Computed values

Task: estimate the MVS result for CrRu$_{2}$Co in P4/mmm, no. 123 (remark: doubtful).
Answer: electronic density of states near the Fermi level (within about 0.4 eV) 1.045 states/eV per atom, spin polarization near the Fermi level -18.06 % and highest spin magnetic moment among all atomic sites 2.984 μ_B